InGaAs2 (Cm) / DFT-LDA / formation energy: -0.3 eV/atom